Formula  Space group  measured  Method  Shear modulus G [GPa]  E-modulus [GPa]
orthorhombic PbTe2O7  P212121  -  r2SCAN+U  23  62
rhombohedral perovskite praseodymium orthoaluminate  -  -  r²SCAN  125  311
monoclinic KSiAsTe  P21/c  -  r²SCAN  11  27
trigonal Mg6Sc2O9  P-31m  -  r²SCAN  110  266
Sr2FeTiO6  R-3m  -  r2SCAN+U  109  270
Sn3O2F2  Pbcn  -  r2SCAN+rVV10  15  39
β-diiron trioxide  -  Fe2O3 (hematite, R-3c): shear modulus = 91 GPa (298 K), Young's modulus = 275 GPa  r2SCAN+U  83  219
cubic Sc2AgZn  Fm-3m  -  r²SCAN  40  105
orthorhombic AgIn3Se5  C2221  -  r2SCAN+rVV10  13  36
SrCa4Ni5B5N5  P4/n  -  r2SCAN+rVV10  78  196
AlZr3Si2Se3  Pmmn  -  r²SCAN  76  186
Ge3Nb8SiTe16  P-1  -  r2SCAN+rVV10  25  62
tetragonal W2MoN3  P4/mmm  -  r²SCAN  232  573
Mg8Hg3ReTe12  P1  -  r2SCAN+rVV10  12  33
cubic CaSnTe2  Fd-3m  -  r2SCAN+rVV10  26  65
orthorhombic LiMgVO4  Cmcm  -  r2SCAN+rVV10  62  155